amorphous InGaZnO4 quenched at 3 K/ps, O atom (bonded to 1 In and 3 Zn at 1.97 to 2.17 Å), defect-free, quenched sample 7; r²SCAN with semicore states (remark: such values missed their lab check; a learned potential made the glass); electric quadrupole coupling constant C_Q of the O-17 nucleus: -2.44 MHz